DFT results

## TiN(111) fully covered by F atoms sitting where the next N layer would be, tricarbonyl(2,3-dimethylbutadiene)ruthenium adsorbed, in-plane cell area 0.93 nm²
RPBE//r2SCAN+rVV10 results
remark: not checked against measurements
adsorption energy for molecular (undissociated) adsorption, negative if favorable: 0.29 eV

## bare W(110), SiH3(NSi2H6) adsorbed on a full inhibitor layer of aniline (bound by aniline → C6H6N* + ½ H2; 2.7 per nm²), 1.48 nm² cell
r2SCAN+rVV10 results
remark: not checked against measurements; it binds more strongly between the inhibitors
adsorption energy for molecular (undissociated) adsorption, negative if favorable: -0.65 eV

## methylated a-SiO₂ (SiOCH model) with 2.8 Si-CH₃ and 1.4 OH per nm², Si(NCO)4 adsorbed on a full inhibitor layer of (dimethylamino)trimethylsilane (bound by SiMe3(NMe2) + H* → SiC3H9* + C2H7N; 0.7 per nm²), in-plane cell area 1.45 nm²
optB88-vdW//r2SCAN+rVV10 results
remark: not checked against measurements; one patch of a glass that a learned potential made; the slab may have a lower form
adsorption energy for molecular (undissociated) adsorption, negative if favorable: -0.97 eV

## NiSi(010) without adsorbates, in the Pnma convention that takes b as the shortest axis, MoO2Cl2 adsorbed on a full inhibitor layer of (dimethylamino)trimethylsilane (bound by SiMe3(NMe2) → SiC5H14N* + ½ H2; 0.9 per nm²), in-plane cell area 1.13 nm²
r2SCAN+rVV10 results
remark: not checked against measurements; includes a rearrangement of the surface; the slab has a lower form
adsorption energy for molecular (undissociated) adsorption, negative if favorable: -2.87 eV

## clean (110) facet of Mo, bis(cyclopentadienyl)dimethylhafnium adsorbed, in-plane cell area 1.12 nm²
RPBE//r2SCAN+rVV10 results
remark: not checked against measurements; the adsorbed molecule has a nearly broken bond
adsorption energy for molecular (undissociated) adsorption, negative if favorable: 0.73 eV

## clean (0001) facet of Co, tetrakis(dimethylamido)hafnium adsorbed on a full inhibitor layer of butanal (bound by butanal → C4H7O* + ½ H2; 6.1 per nm²), in-plane cell area 1.47 nm²
rev-vdW-DF2//r2SCAN+rVV10 results
remark: not checked against measurements
adsorption energy for molecular (undissociated) adsorption, negative if favorable: -0.51 eV

## Si₀.₅Ge₀.₅(100) carrying OH on the Si and H on the Ge of each dimer, alternately on either side of the row, tetrakis(dimethylamido)hafnium adsorbed on a full inhibitor layer of (dimethylamino)trimethylsilane (bound by SiMe3(NMe2) + H* → SiC3H9* + C2H7N; 3.3 per nm²), less one molecule per cell,, in-plane cell area 1.22 nm²
HSE06-D3(BJ)//r2SCAN+rVV10 results
remark: not checked against measurements; one random arrangement of the alloy
adsorption energy for molecular (undissociated) adsorption, negative if favorable: -0.85 eV

## bare (001) face of TiSi₂ in the C54 structure (Strukturbericht notation), tetrakis(dimethylamido)hafnium adsorbed on a full inhibitor layer of ethanol (bound by EtOH → C2H5O* + H*; 5.1 per nm²), in-plane cell area 1.57 nm²
optB88-vdW//r2SCAN+rVV10 results
remark: not checked against measurements; the slab has a lower form
adsorption energy for molecular (undissociated) adsorption, negative if favorable: -0.77 eV